DFT results

* zincblende GaAs, Si–Mg complex (Si(As)–Mg(Ga)), charge 0, atom: Ga with 1 Si at 2.38 Å and 3 As at 2.45 to 2.51 Å, 2.4 Å from the defect: r²SCAN ΔSCF (remark: such values missed their lab check, which had only other elements; one k-point can split like atoms by about 0.3 eV) initial-state contribution to the Ga 2p core-level shift relative to the perfect crystal -0.16 eV